Simulation summary

1. bare Ru(0001) versus amorphous SiO2 with 4.1 OH per nm², initial uptake of bis(acetylacetonato)dicarbonylruthenium after the inhibitor aniline (100 Pa; a layer with a one-molecule gap in each cell wherever it stays), precursor at 10 Pa: transition-state theory on optB88-vdW//r²SCAN+rVV10 (no better than guessing on published processes) (remark: r2SCAN+rVV10 missed its lab check on sticking probabilities; first steps on ideal surfaces, not a film's selectivity; one patch of a glass that a learned potential made; the limits are for a further step that takes 1 s or no time; the slab has a lower form; this approach missed its lab check on selectivity; uptake on Ru(0001) may be too high; uptake on SiO2 is rough) lower limit of log10 of the uptake-rate ratio Ru(0001)/SiO₂ at 150 °C 0.0, upper limit of log10 of the uptake rate on Ru(0001) over that on SiO₂ at 150 °C 7.6